## indium telluride In2Te [#42]
rSCAN results
electronic density of states near the Fermi level (within about 0.2 eV): 0.285 states/eV per atom
⟨vF⟩: 6.976 10⁵ m/s

## delta-WN [#187], +3% strain applied along the [0001] axis
HSE06 hybrid DFT results
electronic density of states near the Fermi level (within about 0.2 eV): 0.452 states/eV per atom
⟨vF⟩: 8.148 10⁵ m/s
E_strain: 14.29 meV/atom
applied uniaxial stress (σ > 0 for tension): 16.57 GPa

## intermetallic PtFe2CoNi [#99]
HSE06 hybrid DFT results
electronic density of states near the Fermi level (within about 0.2 eV): 0.324 states/eV per atom
spin polarisation of the electronic states near the Fermi level: -29.18 %
maximum site-projected spin moment: 3.437 μ_B

## HfSnS3Se [#8]
rev-vdW-DF2 results
electronic density of states near the Fermi level (within about 0.2 eV): 0.171 states/eV per atom

## MnFe5GeGa [#38], under uniaxial strain of +1.5% in the [010] direction, other dimensions fixed
DFT (PBEsol) results
electronic density of states near the Fermi level (within about 0.2 eV): 0.835 states/eV per atom
spin polarisation of the electronic states near the Fermi level: 14.32 %
maximum site-projected spin moment: 2.207 μ_B
E_strain: 2.241 meV/atom
applied uniaxial stress (σ > 0 for tension): 4.087 GPa

## intermetallic Au3Mg [#139], +1% strain applied along the [001] axis
HSE06 hybrid DFT results
electronic density of states near the Fermi level (within about 0.2 eV): 0.247 states/eV per atom
⟨vF⟩: 13.83 10⁵ m/s
E_strain: 0.280 meV/atom
applied uniaxial stress (σ > 0 for tension): 0.464 GPa

## intermetallic Ni2Cu2In5Bi [#156]
SG4 results
electronic density of states near the Fermi level (within about 0.2 eV): 0.395 states/eV per atom

## intermetallic Mo5Ag2 [#12], with the lattice vectors of Mo5Cu2
HISS results
electronic density of states near the Fermi level (within about 0.2 eV): 0.444 states/eV per atom

## ordered Hf0.5Zr0.5 [#187], +3% biaxial (0001) strain at constant perpendicular cell length
WC results
electronic density of states near the Fermi level (within about 0.2 eV): 0.985 states/eV per atom
⟨vF⟩: 3.094 10⁵ m/s

## HfTi3C2N2 [Pmmm], +1% biaxial strain in the (001) plane, other dimensions held
DFT (PBEsol) results
electronic density of states near the Fermi level (within about 0.2 eV): 0.297 states/eV per atom
E_strain: 4.189 meV/atom
avg. in-plane stress (+ = tension): 6.574 GPa

## intermetallic ZrHf4Co [#123], +1.2% strain applied along the [001] axis
HSE06 hybrid DFT results
electronic density of states near the Fermi level (within about 0.2 eV): 0.788 states/eV per atom

## Hf2B3C [#44]
HSE06 hybrid DFT results
electronic density of states near the Fermi level (within about 0.2 eV): 0.230 states/eV per atom

## lithium ruthenium selenide LiRuSe3 [#148]
DFT (PBEsol) results
electronic density of states near the Fermi level (within about 0.2 eV): 0.725 states/eV per atom

## scandium tin selenide Sc4SnSe3 [#65]
r²SCAN+SOC results
electronic density of states near the Fermi level (within about 0.2 eV): 0.452 states/eV per atom

## TaF3Cl [Pm-3m], on the lattice of VF3Cl
DFT (PBEsol) results
electronic density of states near the Fermi level (within about 0.2 eV): 0.299 states/eV per atom

## V3Co7 [C2/m], +1% biaxial strain in the (100) plane, other dimensions held
SCAN+rVV10 results
electronic density of states near the Fermi level (within about 0.2 eV): 0.845 states/eV per atom

## zirconium iridium platinum silicide Zr2IrPt3Si4 [#115]
r2SCAN meta-GGA results
electronic density of states near the Fermi level (within about 0.2 eV): 0.162 states/eV per atom

## FeCoPI, sheet, ε_biax = +3% in plane
optB88-vdW results
electronic density of states near the Fermi level (within about 0.2 eV): 0.855 states/eV per atom

## PbMoF6 [I4/m]
OFR2 results
electronic density of states near the Fermi level (within about 0.2 eV): 0.867 states/eV per atom
spin polarisation of the electronic states near the Fermi level: 100 %
maximum site-projected spin moment: 1.698 μ_B

## L12 Ni3Si, biaxially strained by -2% in the (110) plane
HSE06 hybrid DFT results
electronic density of states near the Fermi level (within about 0.2 eV): 0.309 states/eV per atom
⟨vF⟩: 2.039 10⁵ m/s
E_strain: 11.60 meV/atom
avg. in-plane stress (+ = tension): -9.122 GPa

## yttrium nickel silicide Y2Ni5Si2 [#123]
r²SCAN+rVV10 results
electronic density of states near the Fermi level (within about 0.2 eV): 0.499 states/eV per atom

## intermetallic PdPtTi2 [#6]
vdW-DF-cx results
electronic density of states near the Fermi level (within about 0.2 eV): 1.000 states/eV per atom
⟨vF⟩: 3.154 10⁵ m/s

## silver mercury fluoride AgHgF5 [#71]
WC results
electronic density of states near the Fermi level (within about 0.2 eV): 0.383 states/eV per atom

## intermetallic Ti4FeNi3 [#123]
DFT (PBEsol) results
electronic density of states near the Fermi level (within about 0.2 eV): 1.196 states/eV per atom

## B11 TiAu [#129], biaxially strained by -1.5% in the (110) plane
r²SCAN+rVV10 results
electronic density of states near the Fermi level (within about 0.2 eV): 0.489 states/eV per atom
⟨vF⟩: 4.238 10⁵ m/s

## intermetallic Sc3Au4 [#139], with the lattice vectors of Sc3Cu4
BLYP results
electronic density of states near the Fermi level (within about 0.2 eV): 0.965 states/eV per atom

## intermetallic MoCuCo [#11]
r2SCAN meta-GGA results
electronic density of states near the Fermi level (within about 0.2 eV): 0.449 states/eV per atom

## hafnium vanadium antimonide HfVSb [#139], biaxially strained by -0.5% in the (110) plane
vdW-DF-cx results
electronic density of states near the Fermi level (within about 0.2 eV): 0.564 states/eV per atom

## HfPt2Ni [I4/mmm]
PBEsol+SOC results
electronic density of states near the Fermi level (within about 0.2 eV): 0.553 states/eV per atom

## intermetallic Ta5Mo3 [#123]
DFT (PBEsol) results
electronic density of states near the Fermi level (within about 0.2 eV): 0.871 states/eV per atom

## SrAg2Al2 [P4/nmm]
HSE06 hybrid DFT results
remark: doubtful
electronic density of states near the Fermi level (within about 0.2 eV): 0.437 states/eV per atom

## intermetallic Fe3Sn [#194], under uniaxial strain of +1% in the [1-100] direction, other dimensions fixed
r2SCAN meta-GGA results
electronic density of states near the Fermi level (within about 0.2 eV): 0.532 states/eV per atom
spin polarisation of the electronic states near the Fermi level: -30.67 %
maximum site-projected spin moment: 2.630 μ_B
experimental value: unstrained Fe3Sn (D0_19, P63/mmc): ordered moment = 2.27 μB (for Fe, 77 K)